1. gaseous GeCl4(NH3), name: amminetetrachlorogermanium: binary-encounter-Bethe (BEB) theory on Hartree-Fock orbitals with an ωB97M-V threshold (remark: not checked against measurements) total electron-impact ionization cross section at 12 eV 0.302 Å², total electron-impact ionization cross section at 15 eV 2.21 Å², total electron-impact ionization cross section at 20 eV 6.46 Å², total electron-impact ionization cross section at 30 eV 12.4 Å², total electron-impact ionization cross section at 50 eV 17.2 Å², total electron-impact ionization cross section at 70 eV 18.0 Å²
2. gaseous TaCl5(CO), name: carbonylpentachlorotantalum: binary-encounter-Bethe (BEB) theory on Hartree-Fock orbitals with an ωB97M-V threshold (remark: not checked against measurements; its ionization threshold is unsure; Hartree-Fock's electronic state may differ from DFT's) total electron-impact ionization cross section at 12 eV 0.121 Å², total electron-impact ionization cross section at 15 eV 1.61 Å², total electron-impact ionization cross section at 20 eV 6.39 Å², total electron-impact ionization cross section at 30 eV 13.2 Å², total electron-impact ionization cross section at 50 eV 19.1 Å², total electron-impact ionization cross section at 70 eV 20.4 Å²
3. gaseous TiCl(OMe)3, name: chlorotrimethoxotitanium: binary-encounter-Bethe (BEB) theory on Hartree-Fock orbitals with an ωB97M-V threshold (remark: not checked against measurements; Hartree-Fock's electronic state may differ from DFT's) total electron-impact ionization cross section at 12 eV 0.403 Å², total electron-impact ionization cross section at 15 eV 1.96 Å², total electron-impact ionization cross section at 20 eV 5.55 Å², total electron-impact ionization cross section at 30 eV 11.5 Å², total electron-impact ionization cross section at 50 eV 17.0 Å², total electron-impact ionization cross section at 70 eV 18.5 Å²
4. gaseous SbO2F, name: fluorodioxoantimony: binary-encounter-Bethe (BEB) theory on Hartree-Fock orbitals with an ωB97M-V threshold (remark: not checked against measurements) total electron-impact ionization cross section at 12 eV 0.00230 Å², total electron-impact ionization cross section at 15 eV 0.271 Å², total electron-impact ionization cross section at 20 eV 1.44 Å², total electron-impact ionization cross section at 30 eV 3.60 Å², total electron-impact ionization cross section at 50 eV 5.74 Å², total electron-impact ionization cross section at 70 eV 6.53 Å²
5. gaseous SiH3(OEt), name: ethoxysilane: binary-encounter-Bethe (BEB) theory on Hartree-Fock orbitals with an ωB97M-V threshold (remark: not checked against measurements) total electron-impact ionization cross section at 12 eV 0.159 Å², total electron-impact ionization cross section at 15 eV 0.935 Å², total electron-impact ionization cross section at 20 eV 3.19 Å², total electron-impact ionization cross section at 30 eV 6.84 Å², total electron-impact ionization cross section at 50 eV 9.91 Å², total electron-impact ionization cross section at 70 eV 10.6 Å²
6. gaseous BMe(OMe)2, name: dimethoxy(methyl)borane: binary-encounter-Bethe (BEB) theory on Hartree-Fock orbitals with an ωB97M-V threshold (remark: not checked against measurements) total electron-impact ionization cross section at 12 eV 0.131 Å², total electron-impact ionization cross section at 15 eV 0.845 Å², total electron-impact ionization cross section at 20 eV 3.30 Å², total electron-impact ionization cross section at 30 eV 7.57 Å², total electron-impact ionization cross section at 50 eV 11.5 Å², total electron-impact ionization cross section at 70 eV 12.7 Å²
7. gaseous PCl3, name: phosphorus trichloride: binary-encounter-Bethe (BEB) theory on Hartree-Fock orbitals with an ωB97M-V threshold (remark: not checked against measurements) total electron-impact ionization cross section at 12 eV 0.235 Å², total electron-impact ionization cross section at 15 eV 1.34 Å², total electron-impact ionization cross section at 20 eV 4.23 Å², total electron-impact ionization cross section at 30 eV 8.21 Å², total electron-impact ionization cross section at 50 eV 11.4 Å², total electron-impact ionization cross section at 70 eV 12.0 Å²
8. gaseous Si(iBu)F3, name: trifluoro(isobutyl)silane: binary-encounter-Bethe (BEB) theory on Hartree-Fock orbitals with an ωB97M-V threshold (remark: not checked against measurements) total electron-impact ionization cross section at 12 eV 0.0450 Å², total electron-impact ionization cross section at 15 eV 0.635 Å², total electron-impact ionization cross section at 20 eV 3.01 Å², total electron-impact ionization cross section at 30 eV 7.92 Å², total electron-impact ionization cross section at 50 eV 12.7 Å², total electron-impact ionization cross section at 70 eV 14.3 Å²
9. gaseous c-C4F7, name: heptafluorocyclobutyl radical: binary-encounter-Bethe (BEB) theory on Hartree-Fock orbitals with an ωB97M-V threshold (remark: not checked against measurements) total electron-impact ionization cross section at 12 eV 0.0530 Å², total electron-impact ionization cross section at 15 eV 0.204 Å², total electron-impact ionization cross section at 20 eV 0.812 Å², total electron-impact ionization cross section at 30 eV 3.91 Å², total electron-impact ionization cross section at 50 eV 8.19 Å², total electron-impact ionization cross section at 70 eV 10.2 Å²
10. gaseous GeH3(iBu), name: isobutylgermane: binary-encounter-Bethe (BEB) theory on Hartree-Fock orbitals with an ωB97M-V threshold (remark: not checked against measurements) total electron-impact ionization cross section at 12 eV 0.234 Å², total electron-impact ionization cross section at 15 eV 1.70 Å², total electron-impact ionization cross section at 20 eV 5.19 Å², total electron-impact ionization cross section at 30 eV 10.3 Å², total electron-impact ionization cross section at 50 eV 14.4 Å², total electron-impact ionization cross section at 70 eV 15.1 Å²
11. gaseous Mg(OAc)2, name: bis(acetato)magnesium: binary-encounter-Bethe (BEB) theory on Hartree-Fock orbitals with an ωB97M-V threshold (remark: not checked against measurements) total electron-impact ionization cross section at 12 eV 0.0662 Å², total electron-impact ionization cross section at 15 eV 0.750 Å², total electron-impact ionization cross section at 20 eV 3.38 Å², total electron-impact ionization cross section at 30 eV 8.34 Å², total electron-impact ionization cross section at 50 eV 13.2 Å², total electron-impact ionization cross section at 70 eV 14.8 Å²
12. gaseous Ga(OH)3, name: trihydroxogallium: binary-encounter-Bethe (BEB) theory on Hartree-Fock orbitals with an ωB97M-V threshold (remark: not checked against measurements) total electron-impact ionization cross section at 12 eV 0.0278 Å², total electron-impact ionization cross section at 15 eV 0.503 Å², total electron-impact ionization cross section at 20 eV 1.92 Å², total electron-impact ionization cross section at 30 eV 4.32 Å², total electron-impact ionization cross section at 50 eV 6.74 Å², total electron-impact ionization cross section at 70 eV 7.65 Å²